Sc2IrNi2Pt [No. 15] by PBEsol -> electronic density of states near the Fermi level (within about 0.4 eV) 0.861 states/eV per atom
TiWS2Se2 [No. 164], (0001) in-plane biaxial strain of -0.5% by r2SCAN+D3(BJ) -> electronic density of states near the Fermi level (within about 0.4 eV) 0.239 states/eV per atom, energy difference ΔE with respect to the unstrained lattice 0.729 meV atom⁻¹, mean in-plane stress (negative in compression) -1.195 GPa
Sr3SnTe4 [No. 25] by PET-OMat-S (machine-learned potential) -> K0 31 GPa
ordered Cd0.75Hg0.25Se0.25Te0.75 [No. 156] by HSE06 -> calculated minimum direct energy gap 0.774 eV, directionally averaged hole effective mass (harmonic mean) 0.179 m0
Co2InAg3Al4 [No. 38] by HISS -> net magnetization 0.20 μB per atom
Ni3O4 [No. 65], (001) in-plane biaxial strain of +1.5% by r2SCAN -> mean atomic volume 9.6 Å3/atom
ordered Cd0.6Mg0.4Se0.8Te0.2 [No. 44] by r2SCAN -> directionally averaged hole effective mass (harmonic mean) 0.512 m0, VRH shear modulus G 15.92 GPa, Young's modulus (Voigt–Reuss–Hill average) 42.96 GPa, νH 0.349, speed of sound (longitudinal, polycrystalline) 3.801 km/s
Mg5Hg2Se7 [R3m] by r2SCAN -> mean atomic volume 27.2 Å3/atom
TiTa4Fe5 [No. 123], (001) in-plane biaxial strain of -2.4% by EAM (force field) -> mean atomic volume 13.8 Å3/atom
C5H5ClISb [No. 11] by DD-r2SCANH -> calculated bandgap energy 2.94 eV
ordered CdS0.75Se0.25 [No. 156] by r2SCAN (remark: doubtful: it includes the strain energy of another functional's geometry) -> formation energy per atom -0.78 eV per atom
HfOI2 [R3m] by TASK -> calculated bandgap energy 1.88 eV
BaBi2HfO6 [No. 146] by PBEsol -> calculated bandgap energy 2.90 eV
Br [No. 139] by vdW-DF2 -> electronic density of states near the Fermi level (within about 0.2 eV) 0.559 states/eV per atom, mean Fermi velocity ⟨vF⟩ 10.18 10⁵ m/s
ScTe3 [No. 63] by OFR2 (remark: doubtful: it includes the strain energy of another functional's geometry) -> formation energy per atom -0.77 eV per atom
Y2ErZn6Al6 [No. 69] by PET-OMat-S (machine-learned potential) (remark: without LO-TO splitting) -> highest phonon wavenumber at q = 0 (without LO–TO splitting) 304 cm-1
RbBeAs [No. 194], at the lattice parameters of RbBeP by r2SCAN -> K0 58 GPa
KNaLiAg3P2 [R3m] by PBEsol (remark: doubtful) -> optical reflectance for 589 nm light 38.84 %, extinction coefficient at 589 nm 1.617
TlNbF8 [No. 38] by SCAN+rVV10 -> formation energy per atom -2.76 eV per atom
ordered Ba0.5Sr0.5RhO3 [No. 156], (0001) biaxial strain, ε∥ = +3.6%, ε⊥ = 0 by r2SCAN -> calculated bandgap energy 0.00 eV
ordered ZnGeAs1.5P0.5 [No. 5] by r2SCAN -> electron effective mass m* 0.06 m0
LaNd2SnO [No. 123], (001) in-plane biaxial strain of +2% by PET-OMat-S (machine-learned potential) -> energy difference ΔE with respect to the unstrained lattice 6.310 meV atom⁻¹, mean in-plane stress (negative in compression) 1.887 GPa
Ge2N2O [Imm2], +2% biaxial strain in the (100) plane by PBEsol -> total (electronic + ionic) dielectric constant 8.0
Pt4BSi [No. 12] by r2SCAN+rVV10 -> calculated bandgap energy 0.00 eV
Ti5Mn4Cu [P4/mmm] by PBEsol -> electronic density of states near the Fermi level (within about 0.2 eV) 1.029 states/eV per atom
C6H4BrNO [No. 4], under 8 GPa pressure by HSE06+D3 -> calculated bandgap energy 2.29 eV
Hf8Zn [No. 139], under 1 GPa pressure by r2SCAN -> volume strain εV -0.924 %
Ba3InO [No. 221] by LDA -> electronic density of states near the Fermi level (within about 0.2 eV) 0.911 states/eV per atom
Hf3GaC2 [No. 194] by BEEF-vdW -> mean atomic volume 15.2 Å3/atom
PtNi4Al5 [No. 83], (001) in-plane biaxial strain of -2% by r2SCAN -> electronic density of states near the Fermi level (within about 0.2 eV) 0.393 states/eV per atom, energy difference ΔE with respect to the unstrained lattice 4.211 meV atom⁻¹, mean in-plane stress (negative in compression) -2.326 GPa
Ti3Au2In [No. 123] by PBEsol (remark: doubtful) -> largest atomic spin magnetic moment 0.298 μ_B
CH4N2Se [No. 18], under 3 GPa pressure by r2SCAN+D3(BJ) -> mean atomic volume 9.9 Å3/atom